{"compound": "HfZrO4", "space_group": "Pc", "system": "C on O's site next to Y on Hf's site, polar orthorhombic phase, Hf and Zr in alternate (001) planes, charge -1, on the O site with 2 Hf at 2.12 to 2.24 Å and 2 Zr at 2.15 to 2.26 Å, atom: Y with 7 O at 2.22 to 2.98 Å and 1 C at 2.45 Å, part of the defect", "method": "r2SCAN ΔSCF", "remark": "such values missed their lab check, which had only other elements", "Y 3d core-level shift with respect to Y_Hf in the -1 charge state [eV]": 0.13, "Y 3d BE shift due to initial-state effects, relative to the Y-on-Hf defect at q = -1 [eV]": 0.37, "core-hole screening contribution to the Y 3d binding-energy shift with respect to substitutional Y_Hf with charge -1 [eV]": -0.24}